Computed values

According to r²SCAN+D3(BJ)-ATM+SOC, a two-dimensional crystal of In6TeS2Se3 (remark: doubtful) has an IP of 5.94 eV.
According to HSE12s+SOC, a (100) slab of CuLuO3 (No. 62) (6.1 Å film) has an IP of 7.30 eV.
According to r²SCAN+rVV10, a (110) slab of cesium tetrahydroborate (No. 216) (12.8 Å film) has an IP of 6.46 eV.
According to BEEF-vdW, a two-dimensional crystal of ReMoTaS6 (No. 8) (1 layer) has an IP of 5.86 eV.
According to HISS, a (11-20) slab of PdSrF6 (No. 166) (3.6 Å film) has an IP of 10.97 eV.
According to r²SCAN, a (100) slab of GaRb4I5 (No. 79) (5.6 Å film) has an IP of 5.27 eV.
According to vdW-DF2, the (001) surface of Mg2GeO4 (Fddd) (5.4 Å film) has an IP of 7.00 eV.
According to HSE, a (11-20) film of KZnP (about 8 Å thick) has an IP of 4.26 eV.
At the GGA-PBEsol level, a (11-20) slab of VPbAsO6 (No. 149) (7.5 Å film) shows an IP of 6.88 eV.
According to HISS, the (11-20) surface of InZnVF6 (P312) (5.3 Å film) has an IP of 7.04 eV.
According to HSE, a (010) slab of CdPb3SeTe3 (No. 38) (13.2 Å film) has an IP of 4.92 eV.
At the r²SCAN level, a (11-20) slab of Ca2RaAs2 (No. 164) (12.2 Å film) shows an IP of 3.69 eV.
According to HSE, the (010) surface of In2B2As3Sb (Cm) (7.4 Å film) has an IP of 4.91 eV.
At the r²SCAN level, a two-dimensional crystal of Sn3MgO4 (No. 12) (2 layers) shows an IP of 4.81 eV.
At the HSE level, the (010) surface of In3Al2NP4 (Cm) (7.8 Å film) shows an IP of 5.97 eV.
At the r²SCAN+rVV10 level, a (100) slab of AuMnO3 (No. 11) (4.4 Å film) (remark: not the ground state) shows an IP of 6.61 eV.